Calculated properties

C [No. 227], magnesium-tin pair (MgC–SnC), charge +2, spin 1, about C3v symmetry, nucleus: Mg with 9 C at 1.82 to 2.05 Å and 1 Sn at 2.25 Å, part of the defect, 3.73 Å from the atom with the most spin
functional: DD-PBE0 on HSE06 geometries
remark: probably depends on the cell's size
quadrupole coupling eQVzz/h of ²⁵Mg: 5.18 MHz
net spin on the atom (in its Voronoi cell): 0.029 electrons